DFT results

Formula & System & Functional & Remark & Thermochemical threshold energy at 0 K [eV] \\
\hline
gas-phase dissociative ionization e⁻ + RhMe(CO)3 → Rh(CO)3 + CH3⁺ + 2 e⁻ & - & r2SCAN-D4//ωB97X-D3(BJ) & not checked against measurements & 12.36 \\
gas-phase dissociative ionization e⁻ + Ru(allyl)Br(CO)3 → Ru(allyl)(CO)3 + Br⁺ + 2 e⁻ & - & PBE0-D3(BJ)//ωB97X-D3(BJ) & not checked against measurements & 14.70 \\
gas-phase dissociative electron attachment e⁻ + AcOEt → CH3CHOC(O)CH3 + H⁻ & parent molecule: ethyl acetate & ωB97M-V//ωB97X-D3(BJ) & not checked against measurements & 3.34 \\
Rh atom loss on electron ionization of gas-phase Rh(O$_2$CH) (giving rearranged O$_2$CH⁺ + 2e⁻) & - & CCSD(T)//ωB97X-D3(BJ) & not checked against measurements; a ground state's spin is unsure; an atom's spin-orbit lowering may be too small & 11.25 \\
gas-phase dissociative electron attachment e⁻ + AlCl2(NEtMe) → AlCl(NEtMe) + Cl⁻ & - & r2SCAN-D4//ωB97X-D3(BJ) & not checked against measurements & 1.42 \\
gas-phase dissociative electron attachment e⁻ + MgCl(NHtBu) → MgCl⁻ + NHtBu & - & PBE0-D3(BJ)//ωB97X-D3(BJ) & not checked against measurements & 1.58 \\
gas-phase electron-impact dissociative ionization SiF$_3$ + e⁻ → F⁺ + SiF$_2$ + 2e⁻ & - & r2SCAN-D4//ωB97X-D3(BJ) & not checked against measurements & 22.31 \\
gas-phase ion-pair formation e⁻ + MgEtCl → MgEt⁺ + Cl⁻ + e⁻ & - & r2SCAN-D4//ωB97X-D3(BJ) & not checked against measurements & 7.77 \\
the gas-phase dissociative ionization e⁻ + WI → W⁺ + I + 2 e⁻ & - & r2SCAN-D4//ωB97X-D3(BJ) & not checked against measurements; includes a large, rough spin-orbit shift & 10.83 \\
gas-phase dissociative electron attachment e⁻ + SeMe(NCO) → SeMe⁻ + NCO & - & CCSD(T)//ωB97X-D3(BJ) & not checked against measurements & 0.90 \\
gas-phase dissociative ionization e⁻ + LaCl3(NHMe2) → LaCl2(NHMe2)⁺ + Cl + 2 e⁻ & - & r2SCAN-D4//ωB97X-D3(BJ) & not checked against measurements & 10.60 \\
BH⁻ formation through loss of neutral NH$_2$ in DEA to gaseous BH(NH$_2$) & - & r2SCAN-D4//ωB97X-D3(BJ) & not checked against measurements & 4.89 \\
H⁻ formation from gaseous SnH$_2$F$_2$ by electron-induced ion-pair dissociation, leaving SnHF$_2$⁺ & - & PBE0-D3(BJ)//ωB97X-D3(BJ) & not checked against measurements & 11.33 \\
electron-impact cracking of RuCl2(CO)4 gas to RuCl(CO)4⁺ + Cl + 2e⁻ & - & r2SCAN-D4//ωB97X-D3(BJ) & not checked against measurements & 10.81 \\
gas-phase dissociative ionization e⁻ + SeH(NHMe) → Se(NHMe)⁺ + H + 2 e⁻ & - & PBE0-D3(BJ)//ωB97X-D3(BJ) & not checked against measurements & 10.81 \\
O atom elimination from InOF upon gas-phase electron capture to leave the InF⁻ anion & - & B2GP-PLYP-D3(BJ)//ωB97X-D3(BJ) & not checked against measurements & 1.81 \\
gas-phase ion-pair process e⁻ + GaH(NH$_2$) → GaH⁺ + NH$_2$⁻ + e⁻ & - & B2GP-PLYP-D3(BJ)//ωB97X-D3(BJ) & not checked against measurements & 9.92 \\
ionizing electron–CoBr(CO) collision producing CoBr + CO⁺ + 2e in the gas phase & - & B2GP-PLYP-D3(BJ)//ωB97X-D3(BJ) & not checked against measurements; the double hybrid and the other functionals disagree; spin-contaminated; an electronic state is unsure & 16.70 \\
the gas-phase dissociative ionization e⁻ + NiOBr → NiO + Br⁺ + 2 e⁻ & - & CCSD(T)//ωB97X-D3(BJ) & not checked against measurements & 14.43 \\
CH$_2$F⁻ formation through loss of neutral CN in DEA to gaseous CH$_2$FCN & parent molecule: fluoroacetonitrile & B2GP-PLYP-D3(BJ)//ωB97X-D3(BJ) & not checked against measurements & 4.98 \\
gas-phase dissociative ionization e⁻ + GeMe2 → GeMe + CH3⁺ + 2 e⁻ & - & PBE0-D3(BJ)//ωB97X-D3(BJ) & not checked against measurements; a structure keeps a stray imaginary mode & 12.66 \\
gas-phase electron-impact dissociative ionization WH$_2$ + e⁻ → H⁺ + WH + 2e⁻ & - & ωB97M-V//ωB97X-D3(BJ) & not checked against measurements & 16.36 \\
process e⁻ + RhF$_2$(OH) → RhF$_2$ + OH⁻ (dissociative attachment, gas phase) & - & ωB97M-V//ωB97X-D3(BJ) & not checked against measurements & 0.11 \\
the gas-phase dissociative electron attachment e⁻ + MoO2(NMe2) → MoO2⁻ + NMe2 & - & ωB97M-V//ωB97X-D3(BJ) & not checked against measurements & 1.73 \\